Within r²SCAN, Ga2IrHf [Cmcm] is found to have a nearest-neighbour Ir–Ga distance of 2.52 Å and a nearest-neighbour Hf–Ir distance of 2.77 Å.
GdCeSe3 [Pnma] was studied in r2SCAN+rVV10, where its nearest-neighbour Gd–Se distance equals 2.89 Å and its nearest-neighbour Ce–Se distance equals 2.95 Å.
IrSbTe [P21/c] was studied in r²SCAN, where its nearest-neighbour Ir–Sb distance equals 2.63 Å and its nearest-neighbour Ir–Te distance equals 2.66 Å.
NbHPo2 [R3m] was studied in r2SCAN+rVV10, where its nearest-neighbour Nb–H distance equals 2.12 Å, its nearest-neighbour H–Po distance equals 2.92 Å and its nearest-neighbour Nb–Po distance equals 2.92 Å.